Calculated properties

cubic HfTiIrCu (space group F-43m), 193Ir Mössbauer resonance
functional: r2SCAN
Ir Mössbauer shift δ (w.r.t. Ir metal): 2.21 mm/s
ΔE_Q(Ir): 0.00 mm/s